r²SCAN run on Bi2GeTeO8 (space group #2) finished: energy relative to competing phases = 23 meV per atom
r²SCAN run on WCoSi (space group #74) finished: energy relative to competing phases = 9 meV per atom, DOS(EF) = 0.46 per eV per atom
r2SCAN+D3 run on Ca(OH)Cl·5H2O (space group #5) finished: energy relative to competing phases = 29 meV per atom
r2SCAN+U run on KMgCr2F9 (space group #156) finished: energy relative to competing phases = 17 meV per atom
r²SCAN run on Cu2ScAlS4 (space group #82) finished: energy relative to competing phases = 81 meV per atom
r2SCAN+U run on MnGaO2(OH)2 (space group #43) finished: energy relative to competing phases = 32 meV per atom
HSE06 run on zabuyelite (lithium carbonate) finished: energy relative to competing phases = 8 meV per atom
PBE run on Heusler ScPt2In finished: energy relative to competing phases = -3 meV per atom
r2SCAN+rVV10 run on Na2Pb2Se3 (space group #15) finished: energy relative to competing phases = 62 meV per atom
r2SCAN+U run on KNaV2O6 (space group #5) finished: energy relative to competing phases = 32 meV per atom
r²SCAN run on CsScV2O7 (space group #160) finished: energy relative to competing phases = -14 meV per atom
r2SCAN+rVV10 run on AuTe2Br (space group #63) finished: energy relative to competing phases = -44 meV per atom